## CaY2InN (P4/mmm), Hf substituting for Ca, 16.7% Hf
HSE06 results
density of electronic states g(E) within roughly 0.4 eV on either side of the Fermi level: 0.232 states/eV per atom

## Ti2Zr2MoC5 (R3m), neutral C vacancy (site 3 of 5), 40-atom cell
r2SCAN+rVV10 results
density of electronic states g(E) within roughly 0.4 eV on either side of the Fermi level: 0.264 states/eV per atom

## Ag12InAl3 (#123), neutral N_i, 32-atom supercell
r2SCAN results
density of electronic states g(E) within roughly 0.4 eV on either side of the Fermi level: 0.283 states/eV per atom

## Sr3Cu2Zn2As4 (#164), neutral V_As (4-fold site), 33-atom supercell
PBEsol results
density of electronic states g(E) within roughly 0.4 eV on either side of the Fermi level: 0.194 states/eV per atom

## Zr6AlO (#148)
r2SCAN results
density of electronic states g(E) within roughly 0.4 eV on either side of the Fermi level: 0.828 states/eV per atom

## Sc4IrPt2Zn (#166)
PBEsol results
density of electronic states g(E) within roughly 0.4 eV on either side of the Fermi level: 0.594 states/eV per atom

## Sc4AsTe3 (Cmmm)
r2SCAN results
density of electronic states g(E) within roughly 0.4 eV on either side of the Fermi level: 0.569 states/eV per atom

## NbCoP (#62)
HSE06 results
density of electronic states g(E) within roughly 0.4 eV on either side of the Fermi level: 0.494 states/eV per atom

## Cu2GeS3 (#44), Be_Ge, on 1 of 5 sublattice sites
HSEsol results
density of electronic states g(E) within roughly 0.4 eV on either side of the Fermi level: 0.162 states/eV per atom

## WMo2Ge3Si3 (Cm), V substituting for Mo (next to 6 Ge and 4 Si), 1 in 6
LDA results
density of electronic states g(E) within roughly 0.4 eV on either side of the Fermi level: 0.241 states/eV per atom

## ScPt3Ga3 (R-3), neutral Sc vacancy, 28-atom cell
r2SCAN results
density of electronic states g(E) within roughly 0.4 eV on either side of the Fermi level: 0.264 states/eV per atom

## Fe5Sb4 (#44)
PBEsol results
density of electronic states g(E) within roughly 0.4 eV on either side of the Fermi level: 0.843 states/eV per atom
spin polarization around the Fermi energy: -32.79 %
largest atomic spin magnetic moment: 2.090 Bohr magnetons

## Ca2Ni3ZnSi4 (C222), Pd substituting for Ni (4-fold site), 1 in 9
r2SCAN results
density of electronic states g(E) within roughly 0.4 eV on either side of the Fermi level: 0.406 states/eV per atom

## YB6 (#221), F_B, on 1 of 24 sublattice sites
r2SCAN results
density of electronic states g(E) within roughly 0.4 eV on either side of the Fermi level: 0.127 states/eV per atom

## Ti3Si5Ge (#5)
PBEsol results
density of electronic states g(E) within roughly 0.4 eV on either side of the Fermi level: 0.420 states/eV per atom
energy relative to the composition-weighted average of TiSi2 and TiGe2 in their P6222 forms: 10.62 meV atom⁻¹

## V4AgTe8 (#119), I_Te (4-fold site), on 1 of 16 sublattice sites
HSE06 results
remark: doubtful: the cell isn't fully relaxed
density of electronic states g(E) within roughly 0.4 eV on either side of the Fermi level: 0.317 states/eV per atom
spin polarization around the Fermi energy: 13.63 %
total magnetization of the cell: 14.8 Bohr magnetons
largest atomic spin magnetic moment: 2.189 Bohr magnetons

## Al (#139), Ir_Al, Ir doping level: 1.56%
HSE06 results
density of electronic states g(E) within roughly 0.4 eV on either side of the Fermi level: 0.326 states/eV per atom

## Hf3Zr4TaN8 (#156), O_N (site 3 of 8), O doping level: 12.5%
PBEsol results
density of electronic states g(E) within roughly 0.4 eV on either side of the Fermi level: 0.305 states/eV per atom

## TaCuGe (#62)
HSE06 results
density of electronic states g(E) within roughly 0.4 eV on either side of the Fermi level: 0.153 states/eV per atom

## Zr8Al3In (#44)
r2SCAN results
density of electronic states g(E) within roughly 0.4 eV on either side of the Fermi level: 0.873 states/eV per atom
shear modulus (VRH average): 55.16 GPa
VRH-averaged elastic modulus E: 141.1 GPa
energy relative to the composition-weighted average of Zr2In and Zr2Al in their P63/mmc forms: 3.413 meV atom⁻¹
ν (Hill average): 0.279
polycrystalline longitudinal sound velocity: 5.437 km/s

## Pd8Si2S (#2), neutral V_Si, 33-atom supercell
r2SCAN results
density of electronic states g(E) within roughly 0.4 eV on either side of the Fermi level: 0.437 states/eV per atom

## Ti3Pd5 (P4/mmm), Ge substituting for Ti (next to 10 Pd and 4 Ti), 1 in 12
PBEsol results
density of electronic states g(E) within roughly 0.4 eV on either side of the Fermi level: 0.819 states/eV per atom

## NbPdCu4 (#216)
PBEsol results
density of electronic states g(E) within roughly 0.4 eV on either side of the Fermi level: 0.531 states/eV per atom

## Sr2Au2Bi (#127)
r2SCAN+SOC results
density of electronic states g(E) within roughly 0.4 eV on either side of the Fermi level: 0.476 states/eV per atom